{"formula": "silver-doped ZnTe with a dopant concentration of 10^20.5 cm⁻³, grown at 1000 °C and anion share 1", "xc": "VASP (PBEsol with hybrid band edges)", "remark": "in holes, at the solubility limit", "log10 of the doping limit per cm³": 19.47}
{"formula": "sodium-doped SnS with a dopant concentration of 10^19.85 cm⁻³, grown at 450 °C and anion share 0.5", "xc": "Our DFT code (r2SCAN)", "remark": "in holes, at the solubility limit", "log10 of the doping limit per cm³": 20.37}
{"formula": "GaSb grown in a hydrogen ambient (10^−3 bar, 700 °C, anion share 0.75) with Zn at a doping level of 10^19.95 cm⁻³ and given a post-growth anneal at 500 °C", "xc": "HSE (33% exact exchange) defect energies in mass action", "remark": "in holes, at the solubility limit", "log10 of the doping limit per cm³": 20.53}
{"formula": "GaAs, doped with 10^20 cm⁻³ Zn, grown at 900 °C with anion share 0.7", "xc": "Our DFT code (r2SCAN)", "remark": "in holes, at the solubility limit", "log10 of the doping limit per cm³": 20.75}
{"formula": "GaSb, doped with 10^19.75 cm⁻³ Be, grown at 700 °C with anion share 0.95 and 10^−0.5 bar of hydrogen, annealed at 550 °C", "xc": "VASP (PBEsol with hybrid band edges)", "remark": "in holes, at the solubility limit", "log10 of the doping limit per cm³": 20.11}
{"formula": "GaAs grown in a hydrogen ambient (10^−1 bar, 720 °C, anion share 0.4) with Be at a doping level of 10^17 cm⁻³ and given a post-growth anneal at 550 °C", "xc": "VASP (PBEsol with hybrid band edges)", "remark": "in holes, at the solubility limit", "log10 of the doping limit per cm³": 19.66}
{"formula": "GaAs–40% GaP solid solution with 10^17.9 cm⁻³ Be doping, grown at 1000 °C (anion share 0.7)", "xc": "VASP (PBEsol with hybrid band edges)", "remark": "in holes, at the solubility limit", "log10 of the doping limit per cm³": 19.88}
{"formula": "4H-SiC crystal grown at 1400 °C (anion share 0.5) with Al incorporated at 10^17.7 cm⁻³", "xc": "Our DFT code (r2SCAN)", "remark": "in holes, at the solubility limit", "log10 of the doping limit per cm³": 18.92}
{"formula": "SnSe, doped with 10^19.5 cm⁻³ Na, grown at 500 °C with anion share 1", "xc": "Our DFT code (r2SCAN)", "remark": "in holes, at the solubility limit", "log10 of the doping limit per cm³": 20.39}
{"formula": "ZnSe, doped with 10^19 cm⁻³ Li, grown at 1000 °C with anion share 1", "xc": "VASP (PBEsol)", "remark": "in holes, at the solubility limit", "log10 of the doping limit per cm³": 20.18}
{"formula": "niobium-doped MoS2 with a dopant concentration of 10^19 cm⁻³, grown at 475 °C and anion share 0.1", "xc": "HSE06 defect energies with mass action", "remark": "in holes, at the solubility limit", "log10 of the doping limit per cm³": 18.15}
{"formula": "Ge, doped with 10^20.05 cm⁻³ Ga, grown at 900 °C", "xc": "VASP (PBEsol with hybrid band edges)", "remark": "in holes, at the solubility limit", "log10 of the doping limit per cm³": 20.67}
{"formula": "Si co-doped with Zn (10^16.95 cm⁻³) and P (10^16.56 cm⁻³) and grown at 1100 °C", "xc": "Our DFT code (r2SCAN)", "remark": "in holes, at the solubility limit", "log10 of the doping limit per cm³": 16.67}
{"formula": "BAs with 15% BP, doped with 10^18.82 cm⁻³ Be, grown at 900 °C with anion share 0.33", "xc": "HSE (25% exact exchange, 33% in cubic BN) defect energies in mass action", "remark": "in holes, at the solubility limit", "log10 of the doping limit per cm³": 18.96}
{"formula": "GaSe, doped with 10^17.55 cm⁻³ Zn, grown at 800 °C with anion share 1", "xc": "VASP (PBEsol with hybrid band edges)", "remark": "in holes, at the solubility limit", "log10 of the doping limit per cm³": 15.65}
{"formula": "GaP–GaAs alloy (20% GaAs) doped with Hg to 10^16.5 cm⁻³, grown at 725 °C, anion share 0.5 and a hydrogen partial pressure of 10^−1.5 bar, with a post-growth anneal at 375 °C", "xc": "HSE (33% exact exchange) defect energies in mass action", "remark": "in holes, at the solubility limit", "log10 of the doping limit per cm³": 16.39}
{"formula": "Ge–45% Si alloy with aluminum doping of 10^17.8 cm⁻³, grown at 600 °C under a hydrogen partial pressure of 10^−1 bar and post-annealed at 300 °C", "xc": "HSE (25% exact exchange in Si, 33% in Ge) defect energies with mass action", "remark": "in holes, at the solubility limit", "log10 of the doping limit per cm³": 19.51}
{"formula": "InSe–20% GaSe solid solution with 10^17.6 cm⁻³ Cd doping, grown at 650 °C (anion share 0.78)", "xc": "VASP (PBEsol with hybrid band edges)", "remark": "in holes, at the solubility limit", "log10 of the doping limit per cm³": 15.96}
{"formula": "ZnTe grown in a hydrogen ambient (10^−1 bar, 1000 °C, anion share 0.3) with As at a doping level of 10^16 cm⁻³ and given a post-growth anneal at 500 °C", "xc": "VASP (PBEsol)", "remark": "in holes, at the solubility limit", "log10 of the doping limit per cm³": 20.43}
{"formula": "CuGaSe2, doped with 10^19 cm⁻³ P, grown at 850 °C with anion share 0.5 and copper share 1", "xc": "VASP (PBEsol with hybrid band edges)", "remark": "in holes, at the solubility limit", "log10 of the doping limit per cm³": 18.06}
{"formula": "niobium-doped MoSe2 with a dopant concentration of 10^20 cm⁻³, grown at 1100 °C and anion share 0.7", "xc": "HSE06 defect energies with mass action", "remark": "in holes, at the solubility limit", "log10 of the doping limit per cm³": 20.94}
{"formula": "GaAs grown in a hydrogen ambient (10^−3.5 bar, 800 °C, anion share 0) with Ge at a doping level of 10^18 cm⁻³ and given a post-growth anneal at 350 °C", "xc": "Our DFT code (r2SCAN)", "remark": "in holes, at the solubility limit", "log10 of the doping limit per cm³": 20.19}